DFT results

[r²SCAN] melt-quenched amorphous InGaZnO4 (quench rate 270 K/ps), In atom (bonded to 5 O; 2.71 Å from the defect) at an O vacancy holding two H (charge +2; as one H on metal and a hydroxyl; the missing O was bonded to 2 In, 1 Ga and 1 Zn; nearest metals Ga at 1.7 Å, Zn at 2.2 Å, In at 2.3 Å, In at 2.3 Å and In at 3.7 Å) (remark: such values missed their lab check, which had only other elements; a learned potential made the glass): ¹¹⁵In NMR quadrupolar coupling parameter C_Q = -336 MHz, EFG asymmetry parameter η = 0.24